When the (112̄0) face of NiAs-type chromium(II) telluride (P6₃/mmc) (4.0-Å-thick slab) is calculated with PET-OMat-S (machine-learned potential), the surface energy is 0.21 J/m2.
When the (0001) face of geikielite (magnesium metatitanate) (R3̄) (9.2-Å-thick slab) is calculated with PET-OMAD-S (machine-learned potential), the surface energy is 1.10 J/m2.
When the (100) surface of HfO2 (C2/m) (12.6 Å film) is calculated with MACE-MPA-0 (machine-learned potential), the surface energy is 1.62 J/m2.
When the (110) face of tetragonal niobium(IV) oxide (I4₁/a) (6.9-Å-thick slab) is calculated with PBE, the surface energy is 0.79 J/m2.
We ran PBEsol on the (100) face of tetragonal LaPd₂Sb₂ (P4/nmm) (6.9-Å-thick slab) and found that its surface energy is 0.95 J/m2.
We ran PBE on the (100) face of tetragonal BiLaSr (I4/mmm) (4.9-Å-thick slab) and found that its surface energy is 0.62 J/m2.
We ran PBE on the (010) face of orthorhombic Ge₂MoSi₂W (Cmmm) (12.1-Å-thick slab) and found that its surface energy is 1.67 J/m2.
We ran r²SCAN on the (010) face of orthorhombic CN₂NbZr₂ (Imm2) (9.1-Å-thick slab) and found that its surface energy is 1.55 J/m2.
We ran PBEsol on the (100) face of monoclinic GeSiW (C2/m) (12.0-Å-thick slab) and found that its surface energy is 2.25 J/m2.
We ran EAM (force field) on the (010) face of monoclinic Cu₂PdPt (C2/m) (4.1-Å-thick slab) and found that its surface energy is 2.25 J/m2.
We ran SevenNet-0 (machine-learned potential) on the (112̄0) face of trigonal AgCl₂Cu (P3m1) (3.9-Å-thick slab) and found that its surface energy is 0.06 J/m2.
We ran PBE on the (001) face of MnP-type iridium monosilicide (6.3-Å-thick slab) (remark: doubtful: it includes the strain energy of another functional's geometry) and found that its surface energy is 2.19 J/m2.
When the (001) face of orthorhombic vanadium disilicide (Fddd) (10.4-Å-thick slab) is calculated with LDA, the surface energy is 2.38 J/m2.
We ran SevenNet-l3i5 (machine-learned potential) on the (100) face of monoclinic silver diphosphide (P2₁/c) (11.3-Å-thick slab) and found that its surface energy is 0.23 J/m2.
We ran LDA on the (100) surface of LaPdGa3 (I-4m2) (4.2 Å film) and found that its surface energy is 1.29 J/m2.
When the (100) surface of ThAgPO (P4/nmm) (7.9 Å film) is calculated with r²SCAN, the surface energy is 1.45 J/m2.